DFT results

Formula	Space group	Method	Remark	Result	lab value
Cs2Zn3S4	P42/mcm	HSE06 hybrid DFT	-	calculated minimum direct band gap 3.41 eV; ρ 4.19 g/cc	Cs2Zn3S4 (Cs2Mn3S4 type, Ibam): density 4.22 g/cm³ (directly measured density)
Eu4BiSbO	I4mm, #107	r²SCAN+rVV10	-	E_form -1.78 eV/atom	-
NdRe2B2	Fddd, #70	DFT (PBE)	-	incompressibility 188 GPa	-
Rb2TlSbCl6	Fm-3m, #225	r2SCAN meta-GGA	-	E_form -1.53 eV/atom	-
Sc2Pt2Al	P4/mbm	r2SCAN meta-GGA	-	E_form -1.12 eV/atom	-
Li2BeC	P63/mmc, #194	HSE06 hybrid DFT	-	calculated band gap 0.00 eV	-
CeCr2Si2C	P4/mmm, #123	DFT (PBE)	-	maximum local moment m_max 0.27 μ_B; μ_0M_s 0.00 T; absolute value of the spin polarization at EF 0.0 %; min(E_non-FM) − EFM -2 meV per magnetic atom	-
PrZnH	P4/mmm, #123	r2SCAN meta-GGA	4f moments left out	net magnetization 0.00 μ_B/atom	-
half-Heusler LiMgBi	F-43m, #216	HSE06 hybrid DFT	-	E_form -0.36 eV/atom	-
FeIrSeCl5	P-1, #2	r²SCAN+U+rVV10	the magnetic order is undecided	maximum local moment m_max 3.55 μ_B; μ_0M_s 0.00 T; min(E_non-FM) − EFM 0.0 meV per magnetic atom	-
HfTa2B6	P6/mmm	DFT (PBE)	-	average volume per atom 9.4 A^3/atom	-
BaAgO2	P4/mmm, #123	r2SCAN meta-GGA	-	average volume per atom 18.4 A^3/atom	-